Calculated properties

When the recoil ejection of HfF from the surface of fluorinated monoclinic HfO2(001) with 7.6 bridging F per nm², then modified by replacing O with 2 F at 0.9 per nm² (one trajectory at a recoil energy of 27.05 eV, collective outward-normal kick to HfF including bridging ligands, 5 Hf-O, 1 Hf-F and 1 F-Hf surface bonds, Hf 2.23 Å below the highest atom, 1.06 nm² cell, 0 K, departing species defined as the kicked atoms and any ligands hanging on them, excluding any that split off) is calculated with r2SCAN molecular dynamics, the perpendicular kinetic energy of the ejecting fragment, t = 217.55 fs is 3.52 eV, the perpendicular kinetic energy of the ejecting fragment, t = 243.5 fs is 3.83 eV and the perpendicular kinetic energy of the ejecting fragment, t = 268.82 fs is 4.09 eV.
We ran r2SCAN molecular dynamics on the recoil ejection of CuH from the surface of initially bare Cu(111), then modified (added H: 6.1 per nm²) (kick along the outward normal to the group CuH as a whole with ligands that it shared with its neighbours, which has 9 Cu-Cu, 1 Cu-H and 2 H-Cu bonds to the surface and whose Cu lies 0.94 Å below the highest atom, 0.66 nm² cell at 0 K, one trajectory after a recoil of 5.365 eV, the departing fragment being the kicked atoms with any ligands that hung on them, less any that have broken away) and found that its perpendicular kinetic energy of the ejecting fragment, t = 13.99 fs is 4.92 eV, its perpendicular kinetic energy of the ejecting fragment, t = 27.11 fs is 4.60 eV, its perpendicular kinetic energy of the ejecting fragment, t = 40.22 fs is 3.96 eV, its perpendicular kinetic energy of the ejecting fragment, t = 55.62 fs is 2.91 eV, its perpendicular kinetic energy of the ejecting fragment, t = 75.42 fs is 1.88 eV and its perpendicular kinetic energy of the ejecting fragment, t = 99.62 fs is 0.96 eV.